According to PET-OMat-S (machine-learned potential), orthorhombic La₂CuZn (space group Pmm2, No. 25) has a lowest optical phonon at the zone centre (negative if imaginary) of 16.39 cm⁻¹. According to DFT-LDA, monoclinic AlBN₂ (space group Pm, No. 6) (+2% uniaxial deformation along [100]) has a lowest optical phonon at the zone centre (negative if imaginary) of 282.6 cm⁻¹. According to PBEsol+D3(BJ), hexagonal NaAgS (space group P6₃/mmc, No. 194) (remark: doubtful: it relaxed to a cell whose proportions differ from the given one's by over 8%) has a lowest optical phonon at the zone centre (negative if imaginary) of -69.55 cm⁻¹. At the r2SCAN meta-GGA level, CsAgAsCl6 (space group C2) (+1% uniaxial strain along [001]) shows a lowest optical phonon at the zone centre (negative if imaginary) of 24.70 cm⁻¹. According to PET-OMat-S (machine-learned potential), rhombohedral Hf₂CSb (space group R3̄m, No. 166) has a lowest optical phonon at the zone centre (negative if imaginary) of 81.62 cm⁻¹. According to DFT (PBEsol), hexagonal KLuO₂ (space group P6₃/mmc, No. 194) has a lowest optical phonon at the zone centre (negative if imaginary) of 41.61 cm⁻¹, a mean electronic relative permittivity of 3.747, a long-wavelength refractive index (mean over directions) of 1.936 and a birefringence (extraordinary less ordinary index) of -0.158. According to DFT (PBEsol), LaThN2I (space group P21/m) (at 1 GPa) has a lowest optical phonon at the zone centre (negative if imaginary) of 42.59 cm⁻¹. According to HSE06 hybrid DFT, BaCaIrAgN (space group Imma) (-1% biaxial strain in the (001) plane) has a lowest optical phonon at the zone centre (negative if imaginary) of 14.25 cm⁻¹. At the LDA+U level, PdO2 (space group P-3m1) (remark: doubtful: it relaxed to a cell whose proportions differ from the given one's by over 8%) shows a lowest optical phonon at the zone centre (negative if imaginary) of 512.1 cm⁻¹. According to PET-OMAD-S+D3(BJ) (machine-learned potential), epsilon-InSe (strained +3.38% in shear between [11̄00] and [0001]) has a lowest optical phonon at the zone centre (negative if imaginary) of 20.22 cm⁻¹. At the MACE-MPA-0 (machine-learned potential) level, orthorhombic LiPr₂S₃H (space group Immm, No. 71) shows a lowest optical phonon at the zone centre (negative if imaginary) of -258.0 cm⁻¹. At the DFT (PBEsol) level, tetragonal Al₃BP₄ (space group P4̄m2, No. 115) shows a lowest optical phonon at the zone centre (negative if imaginary) of 104.7 cm⁻¹, a mean lattice thermal conductivity at 300 K of 37.14 W/(m K), a lattice thermal conductivity across the c axis at 300 K of 39.03 W/(m K), a lattice thermal conductivity along the c axis at 300 K of 33.36 W/(m K) and a mean lattice thermal conductivity at 300 K with a single isotope of each element of 37.32 W/(m K). At the DFT (PBEsol) level, trigonal PtAuNi₂Si₂ (space group P3m1, No. 156) shows a lowest optical phonon at the zone centre (negative if imaginary) of 83.63 cm⁻¹, a resistivity from phonons at 300 K (in the basal plane) of 12.44 μΩ cm, a resistivity from phonons at 300 K (along c) of 25.70 μΩ cm, an electron-phonon coupling constant λ of 0.402 and an electrons' mean free path at 300 K of 9.465 nm. According to HSE06 hybrid DFT, cubic La₂AuCu (space group Fm3̄m, No. 225) has a lowest optical phonon at the zone centre (negative if imaginary) of 49.72 cm⁻¹. At the PET-OMat-S (machine-learned potential) level, tetragonal Ti₃Co₂Cu (space group P4/mmm, No. 123) (+3% (001) biaxial strain) shows a lowest optical phonon at the zone centre (negative if imaginary) of 78.84 cm⁻¹. At the rVV10 level, monoclinic GaBr (space group C2/m, No. 12) (remark: doubtful: differences from other cells or methods may come from unequal k-meshes, smearings or other settings) shows a lowest optical phonon at the zone centre (negative if imaginary) of 21.00 cm⁻¹. According to DFT (PBEsol), Ba2BiSb2 (space group Immm) has a lowest optical phonon at the zone centre (negative if imaginary) of 47.51 cm⁻¹. At the PET-OMat-S (machine-learned potential) level, tetragonal TaNiAl₂ (space group P4/mmm, No. 123) shows a lowest optical phonon at the zone centre (negative if imaginary) of 127.5 cm⁻¹. At the r2SCAN meta-GGA level, triclinic ordered AuSeBr₀.₇₅Cl₀.₂₅ (space group P1, No. 1) shows a lowest optical phonon at the zone centre (negative if imaginary) of 20.19 cm⁻¹. At the r2SCAN meta-GGA level, rhombohedral CoNiSn₄ (space group R3̄m, No. 166) shows a lowest optical phonon at the zone centre (negative if imaginary) of 79.88 cm⁻¹. According to rVV10, GaSeBr (space group P21/m) has a lowest optical phonon at the zone centre (negative if imaginary) of 44.79 cm⁻¹. At the r2SCAN meta-GGA level, orthorhombic BaCaZnBi₂ (space group Cmc2₁, No. 36) shows a lowest optical phonon at the zone centre (negative if imaginary) of 42.44 cm⁻¹. According to HSE06 hybrid DFT, rhombohedral La₂Ir₃Ge (space group R3̄m, No. 166) has a lowest optical phonon at the zone centre (negative if imaginary) of 34.74 cm⁻¹. According to PET-MAD-S 1.6 (machine-learned potential), rhombohedral Mg₄RhPd₂Au (space group R3̄m, No. 166) (+2% uniaxial deformation along [0001]) has a lowest optical phonon at the zone centre (negative if imaginary) of 74.72 cm⁻¹.